compound	symmetry	theory	maximum local moment m_max [μB]	saturation magnetic polarisation Js [T]	Fermi-level spin polarization magnitude [%]	energy advantage of parallel spin alignment over the best alternative arrangement [meV per magnetic atom]
monoclinic La2FeAs4	P2_1	r2SCAN	2.84	0.00	0.0	-228